Computed values

VW₂Al₈ (space group C2/m)
functional: r²SCAN
ρ × λ (worst axis): 41.7 ×10⁻¹⁶ Ω m²
transport spin polarization P_t: -70 %

La₂Mg₁₆Sn (space group R3m)
functional: r²SCAN
ρ × λ (worst axis): 34.3 ×10⁻¹⁶ Ω m²